First-principles data

MgCdHg2S4 in I-42m by DFT-PBEsol → hole effective mass (harmonic mean over directions) 0.244 m_0, shear modulus (VRH average) 16.49 GPa, Hill-averaged Young's modulus 45.30 GPa, stiffness matrix element C11 72.80 GPa, stiffness matrix element C12 54.66 GPa, stiffness matrix element C13 53.43 GPa
tetragonal SrTiO<sub>3</sub> in No. 140, substitutional Bi on the Sr site (Bi<sub>Sr</sub>), 1 in 8 by DFT-r2SCAN → a-axis length 5.513 Å, c lattice constant 7.874 Å, average of the 12 shortest interatomic distances from the doping site 2.727 Å, lattice volume change on a per-atom basis -0.077 %
Ca<sub>2</sub>Ni<sub>3</sub>AlSi<sub>4</sub> in No. 115, substitutional Sn on the Al site (Sn<sub>Al</sub>), 1 in 4 by PET-MAD-S 1.6 (machine-learned potential) → substitution energy E<sub>sub</sub> 1.08 eV
Pt3Cu2Al10 in C2/m, neutral Al-on-Pt antisite (site 1 of 2), 45-atom cell, from the pure elements by BLYP (remark: doubtful: it includes the strain energy of another functional's geometry) → energy of formation 3.05 eV
Zr2Ni2Sn in P42/mnm by DFT-HSE06 → calculated electronic band gap 0.00 eV
Rh<sub>2</sub>Ge in No. 62 by DFT-HSE06 → D(E) averaged from about 0.4 eV below to about 0.4 eV above E<sub>F</sub> 0.503 states/eV per atom
PtNi3GeSi3 in R3, Co substituting for Pt, 1 in 4 by DFT-PBEsol → D(E) averaged from about 0.4 eV below to about 0.4 eV above E<sub>F</sub> 0.391 states/eV per atom
RbBaBr<sub>3</sub> in No. 59 by MACE-MPA-0 (machine-learned potential) → mean atomic volume 42.1 Å^3/atom
InTe in No. 166, two-dimensional crystal, 1 layer by optB86b-vdW → electron affinity (EA) 4.19 eV
Co<sub>4</sub>PdSe<sub>8</sub> in No. 119, substitutional Al on the Co site (Al<sub>Co</sub>), 1 in 8 by r²SCAN+rVV10 (remark: doubtful: it includes the strain energy of another functional's geometry) → substitution energy E<sub>sub</sub> -0.93 eV
ordered In<sub>0.375</sub>Ga<sub>0.125</sub>Al<sub>0.5</sub>Sb<sub>0.875</sub>As<sub>0.125</sub> in No. 6 by vdW-DF2 → enthalpy of formation -0.25 eV/atom
TiRu<sub>5</sub>Al<sub>4</sub> in No. 123, neutral Al vacancy (V<sub>Al</sub>) (site 2 of 2), 40-atom cell by r²SCAN+SOC → D(E) averaged from about 0.4 eV below to about 0.4 eV above E<sub>F</sub> 0.731 states/eV per atom